Compound; Symmetry; Case; observed; Theory; Remark; Result
CoPt3Se8; R-3m, no. 166; -; -; DFT-HSE06; doubtful: it includes the strain energy of another functional's geometry; formation energy -0.4 eV atom⁻¹
Sr4In2Ga; -; (10-11) film, about 14 Å thick (on the ordered crystal's own axes), with Ba for the outermost Sr; -; DFT-PBEsol; -; "nearest-neighbor distance averaged over all atoms 3.331 Å; thickness d from the bottommost to the topmost atom 13.09 Å; distance from a substituted site to the nearest host atom in the film 3.273 Å"
Sr2PdNi3As4; P-4m2, no. 115; -; -; DFT-r2SCAN; -; DOS near EF (about ±0.4 eV) 0.573 states/eV per atom
BaMg6Ag2Au2; Amm2; -; -; DFT-r2SCAN; -; average distance from Au to its 8 nearest neighbors 2.837 Å
Fe8Pt; I4/mmm, no. 139; -; -; DFT-PBEsol; -; bulk modulus 183 GPa
Ga6P2As3Sb; Cm, no. 8; (010) face, 6.0 Å film; -; mBEEF; -; electron affinity 4.6 eV
InSnBi; F-43m; -; -; HSEsol; doubtful; DOS near EF (about ±0.4 eV) 0.211 states/eV per atom
RuCo3CuAl3; P4mm, no. 99; -; -; r2SCAN+rVV10; -; "DOS near EF (about ±0.4 eV) 0.560 states/eV per atom; electron spin polarization in an energy window around EF -38.64 %; largest atomic spin magnetic moment 2.006 μB"
Al7As5Sb2; Imm2, no. 44; -; -; MS1; doubtful: it includes the strain energy of another functional's geometry; formation energy -0.5 eV atom⁻¹
Ta4Re3Ir; Pmmm, no. 47; -; -; DFT-HSE06; -; mean atomic volume 16 Å³/atom
CdInAlSe4; I-4, no. 82; substitutional P on the Se site (P_Se), 1 in 20; -; r2SCAN+D3(BJ); doubtful: it includes the strain energy of another functional's geometry; energy of substitution 2.1 eV
Li2SrAsH; Cmcm, no. 63; (100) face, 8.4 Å film; -; DFT-HSE06; -; valence band maximum below the vacuum level 4.1 eV
BaMgAu; P4/nmm, no. 129; (100) face, 13.4 Å film; -; HSEsol; -; work function φ 2.9 eV
CdSiSb2; -; (110) film, about 9 Å thick (on the ordered crystal's own axes), with P for the outermost Sb; -; DFT-HSE06; -; electron affinity 4.3 eV
CoPdSi; P4/nmm; Al substituting for Si, 1 in 8; -; DFT-HSE06; -; "DOS near EF (about ±0.4 eV) 0.193 states/eV per atom; electron spin polarization in an energy window around EF -47.97 %; net spin magnetic moment per cell 8.164 μB; largest atomic spin magnetic moment 1.533 μB"
KHS; R3m, no. 160; (11-20) face, 12.3 Å film; -; DFT-HSE06; -; specific surface energy 0.2 J/m²
MgZn7SSe7; Cm, no. 8; -; -; r2SCAN+rVV10; -; "calculated largest gap near EF 2.039 eV; calculated E_gap (HOMO-LUMO) 2.039 eV"
PtPd3Ge2Si2; P4mm, no. 99; -; -; DFT-PBEsol; -; "unit-cell parameter a 3.408 Å; c-axis length 10.16 Å; D_calc 10.07 g/cm3; nearest-neighbor distance averaged over all atoms 2.472 Å; average distance from Pd to its 6 nearest neighbors 2.565 Å"
CsRbBi2S4; C2, no. 5; (100) face, 15.7 Å film; -; DFT (LDA); -; valence band maximum below the vacuum level 4.5 eV
MgTiIrPt; I-4m2, no. 119; (100) face, 10.3 Å film; -; DFT-HSE06; -; DOS near EF (about ±0.2 eV) 0.562 states/eV per atom
Hf3Ni7; P-1, no. 2; substitutional Ti on the Hf site (Ti_Hf) (12-fold site), 16.7% Ti; -; AM05; -; DOS near EF (about ±0.4 eV) 0.714 states/eV per atom
Rb2Ti6O13; C2/m; -; -; DFT (LDA); -; "calculated largest gap near EF 2.685 eV; calculated E_gap (HOMO-LUMO) 2.685 eV"
CdHg2S3; Imm2, no. 44; (100) face, 6.2 Å film; -; DFT-r2SCAN; -; electron affinity 4.4 eV
HfZr6C2N5; Imm2, no. 44; substitutional P on the N site (P_N) (site 4 of 5), 1 in 10; -; DFT-HSE06; -; DOS near EF (about ±0.4 eV) 0.239 states/eV per atom
Li2CrO2F; P-3m1, no. 164; -; -; DFT-PBEsol; not the ground state; largest atomic spin magnetic moment 2.528 μB
HfTa4N4; I4/m, no. 87; -; -; DFT-r2SCAN; -; mean atomic volume 12 Å³/atom
ZrSn4Se10; P-3m1, no. 164; neutral Sn vacancy (V_Sn) (site 2 of 2), 45-atom cell; -; HSE06+D3(BJ); doubtful: the cell's symmetry or starting geometry may have kept it from a lower structure; "calculated E_gap (HOMO-LUMO) 0.000 eV; net spin magnetic moment per cell 0.500 μB; largest atomic spin magnetic moment 0.131 μB"
gamma-Nb5Si3; -; substitutional Bi on the Si site (Bi_Si), 8.33% Bi; -; r2SCAN+SOC; doubtful: the average over energy may be far from the value at the Fermi level itself, and can even change the other way; DOS near EF (about ±0.4 eV) 0.551 states/eV per atom
cubic perovskite KTaO3; -; substitutional Ag on the Ta site (Ag_Ta), 12.5% Ag; KTaO3 (Pm-3m): band gap = 3.5 eV (n-type); DFT-PBEsol; doubtful: the moment doesn't fit the electron count, so bands are partly filled on this k-mesh; "calculated largest gap near EF 0.953 eV; calculated E_gap (HOMO-LUMO) 0.000 eV"
SrAuBi2; P4/nmm, no. 129; -; -; DFT-r2SCAN; -; "unit-cell parameter a 4.777 Å; c-axis length 10.25 Å; D_calc 9.970 g/cm3; nearest-neighbor distance averaged over all atoms 3.158 Å; minimum atomic pair distance r_min 2.925 Å"
VW5Mo6; Immm; Re substituting for Mo (next to 2 V and 6 W), 1 in 12; -; DFT-PBEsol; doubtful: it relaxed to a cell whose proportions differ from the given one's by over 8%; DOS near EF (about ±0.4 eV) 0.515 states/eV per atom
MgLaPdSi2; I-4m2, no. 119; neutral Mg on the Pd site (Mg_Pd), 25-atom cell; -; DFT-PBEsol; -; DOS near EF (about ±0.4 eV) 0.298 states/eV per atom